DFT results

Ca2Li3Ga (Cm)
functional: DFT (PBEsol)
remark: without LO-TO splitting
highest Γ-point phonon frequency: 329 cm⁻¹